First-principles data

Calculations on the gas-phase ligand exchange Ru(Me-amd)2(CO)2 + BH3 → RuH(Me-amd)(CO)2 + BH2N(C(CH3)(NCH3))(CH3) (Me-amd: N,N'-dimethylacetamidinate) with r2SCAN-D4//ωB97X-D3(BJ) (remark: not checked against measurements) yield a transition-state enthalpy at 298 K (relative to the separated reactants, singlet path, step 2 of 2) of -72.2 kJ/mol.

With rev-vdW-DF2//r2SCAN+rVV10, we obtain for TaF5 adsorbed on amorphous HfO2 with 6.7 OH per nm² (coverage 0.84 per nm², intact) (remark: not checked against measurements; one small patch, and a learned potential made the glass; counts from the monomer, though the vapour can be largely dimers) an adsorption energy (negative if bound) of -1.95 eV.

With one-shot HSE06 on r2SCAN+rVV10 orbitals and geometries, we obtain for a slab model of the monoclinic HfO₂ (1̄11) surface (P21/c, free-standing, 6 cation layers) (bare, doped with 1 Ta for Hf and 1 N for O per 44 Å² cell, dopants in the middle layers) (remark: not checked against measurements; the k-mesh can miss a band edge) an ionisation energy (face with the higher vacuum level) of 7.60 eV, an ionisation energy (face with the lower vacuum level) of 7.45 eV, an electron affinity (face with the higher vacuum level) of 2.57 eV, an electron affinity (face with the lower vacuum level) of 2.41 eV and a theoretical band gap (counting any surface states) of 5.0 eV.

With scalar-relativistic r2SCAN, we obtain for an isolated pair of neutral In and La atoms (lowest electronic state found) a highest occupied orbital energy (0.35 Å apart) of -2.88 eV, a highest occupied orbital energy (0.4 Å apart) of -5.00 eV, a highest occupied orbital energy (0.45 Å apart) of -7.61 eV, a highest occupied orbital energy (0.5 Å apart) of -7.63 eV, a highest occupied orbital energy (0.6 Å apart) of -4.84 eV and a highest occupied orbital energy (0.7 Å apart) of -4.60 eV.

With RPBE on r2SCAN+rVV10 geometries, we obtain for one Na adatom on free-standing monolayer 1H-MoS₂ with three vacant S columns around one ring (remark: the same calculation in r2SCAN+rVV10 missed its lab check) a binding energy (at its deepest site, against the free atom, positive if bound) of 2.59 eV, an energy relative to the free atom (at the transition state for passing through) of 2.07 eV, an energy relative to an adatom on the pristine sheet (at its deepest site) of -1.72 eV and an energy relative to an adatom on the pristine sheet (at the transition state for passing through) of 2.94 eV.

Calculations on lanthanum disilicide (LaSi₂) [I4₁/amd] (exactly stoichiometric) with RPBE + transition-state theory with r2SCAN vibrations (remark: the same calculation in r2SCAN missed its lab check on diffusion in compounds; leaves out a mechanism that could be faster; a lower path may exist) yield a Arrhenius activation energy at 300 °C of the net-transport (not tracer) diffusivity of Si (in the basal plane) of 1.14 eV, a log10 of the net-transport (not tracer) diffusivity of Si in cm²/s at 100 °C (in the basal plane) of -17.4, a log10 of the net-transport (not tracer) diffusivity of Si in cm²/s at 300 °C (in the basal plane) of -12.0 and a log10 of the net-transport (not tracer) diffusivity of Si in cm²/s at 400 °C (in the basal plane) of -10.6.

With LAK on r2SCAN geometries, we obtain for an H atom (neighbours In at 2.02 Å (which has 5 O), Ga at 2.13 Å (5 O); nearest O at 2.24 and 2.34 Å) with the most spin in its sphere at interstitial H (charge 0; as H on metal; nearest metals In at 2.0 Å, Ga at 2.1 Å, Ga at 2.7 Å, Ga at 2.7 Å and In at 2.8 Å) in amorphous InGaZnO₄ quenched at 3 K/ps (remark: a learned potential made the glass; the structure isn't a minimum in HSE06; this form is never the stable one in HSE06) a net s spin on the atom (in its PAW sphere) of 0.281 electrons.

Calculations on the wet-etch step in which aqueous H₃O⁺ cleaves the Si-Si bond of the Si cluster model Si(SiH₃)F₂-SiH₃ by acid hydrolysis (plus 3 explicit H2O, etchant conc. 1 M, proceeding associatively on a path other than the lowest found) with ωB97M-V/C-PCM//B3LYP-D4 (remark: this method missed its lab check; probably too high, as the hydronium must stay beside the bond) yield a Gibbs energy barrier at 25 °C (largest rise from the reactants or any minimum reached first) of 180.8 kJ/mol.